Computed values

cubic wolfram (Im-3m), randomly distributed Mg_W substitutional defects, 3.0 per 100 lattice sites; DFT (PBEsol); typical distance from Mg to the nearest Mg 5.35 Å; typical distance from Mg to the nearest W 2.75 Å; typical distance from W to the nearest W 2.70 Å